Computed values

r2SCAN predicts that A15 Ti₃Ir has a near-Fermi-level density of states (DOS, window half-width ≈ 0.4 eV) of 1.213 states/eV per atom.
r2SCAN gives substitutional Ag on the Co site in FeCoPtNi [Pmmm, orthorhombic] (1 of 8 replaced) a near-Fermi-level density of states (DOS, window half-width ≈ 0.4 eV) of 0.491 states/eV per atom, a spin polarisation of the electronic states near the Fermi level of -48.09 %, a net spin magnetic moment per cell of 46.26 μ_B and a largest local spin magnetic moment μ_spin of 3.198 μ_B.
PBEsol gives a neutral Pt vacancy in PdPtTe2Se2 [P3m1] (24-atom cell) a near-Fermi-level density of states (DOS, window half-width ≈ 0.4 eV) of 0.420 states/eV per atom.
PBE gives a two-dimensional crystal of Zr₂Te₂P a near-Fermi-level density of states (DOS, window half-width ≈ 0.4 eV) of 0.376 states/eV per atom.
AM05 gives the neutral N vacancy (next to 2 Hf and 3 W) in HfWN₂ [P6̄m2, hexagonal] (32-atom simulation cell) a near-Fermi-level density of states (DOS, window half-width ≈ 0.4 eV) of 0.417 states/eV per atom.
PBE predicts that ordered Sn₀.₅Ge₀.₅ [P3m1, trigonal] has a near-Fermi-level density of states (DOS, window half-width ≈ 0.4 eV) of 0.140 states/eV per atom.
LDA predicts that ZrC [P63/mmc] has a near-Fermi-level density of states (DOS, window half-width ≈ 0.4 eV) of 0.115 states/eV per atom.
PBEsol predicts that the neutral P vacancy in In₃NPSb [P3m1, trigonal] (24-atom simulation cell) has a near-Fermi-level density of states (DOS, window half-width ≈ 0.4 eV) of 0.284 states/eV per atom.
rev-vdW-DF2 predicts that neutral B in an interstitial position in rock-salt HfN [Fm3̄m, cubic] (32-atom simulation cell) has a near-Fermi-level density of states (DOS, window half-width ≈ 0.4 eV) of 0.257 states/eV per atom.
PBE gives substitutional Bi on the Ge site in ScTaGe₂Te₂ [P4mm, tetragonal] (1 of 8 replaced) a near-Fermi-level density of states (DOS, window half-width ≈ 0.4 eV) of 0.322 states/eV per atom.
PBEsol predicts that K2Na2Pb2P3N [Fmm2] has a near-Fermi-level density of states (DOS, window half-width ≈ 0.4 eV) of 0.377 states/eV per atom.
PBEsol predicts that TiMoN2 [P-6] has a near-Fermi-level density of states (DOS, window half-width ≈ 0.4 eV) of 0.183 states/eV per atom.